Crystal, System, Functional, Remark, Se 3d core-level binding-energy shift relative to the mean line inside the defect-free monolayer WSe2 [eV], Initial-state part of the Se 3d shift (relative to the mean line inside the monolayer WSe2 without the defect) [eV], Final-state (screening) part of the Se 3d shift (relative to the mean line inside the monolayer WSe2 without the defect) [eV]
1L WSe2 covered by amorphous HfO2, Se atom (bonded to 3 W at 2.49 to 2.52 Å; 3.0 Å from the defect's centre; 1.7 Å into the monolayer WSe2 from the interface) at an O dangling bond (backed by two Hf) with Cl in place of the O (charge 0; 0.9 Å into the amorphous HfO2 from the interface) in a stack, PBEsol ΔSCF on HSE06+D3(BJ) geometries, atoms' shifts narrowly missed their lab check; one small model of the interface, -0.16, -0.16, 0.00